DFT results

The reaction Ru(tmm)(CO)3 → Ru(tmm)(CO)2* + CO (Ru(tmm)(CO)3 = tricarbonyl(trimethylenemethane)ruthenium) at a full inhibitor layer of tris(dimethylamino)(methyl)silane (bound by SiMe(NMe2)3 + H* → SiC5H15N2* + C2H7N; 0.7 per nm²) on SiOCH, modeled as methylated amorphous SiO2 with 2.8 Si-CH3 and 1.4 OH per nm² (1.45 nm² slab cell, gas phase at 10 Pa) was studied in transition-state theory on r2SCAN+rVV10 (remark: not checked against measurements; one patch of a glass that a learned potential made; the slab may have a lower form; with estimated vibrations), where its base-10 logarithm of the per-site net rate in s⁻¹ at 150 °C, assuming no competing reactions equals -18.2, its base-10 logarithm of the per-site net rate in s⁻¹ at 250 °C, assuming no competing reactions equals -14.8 and its base-10 logarithm of the per-site net rate in s⁻¹ at 350 °C, assuming no competing reactions equals -12.5.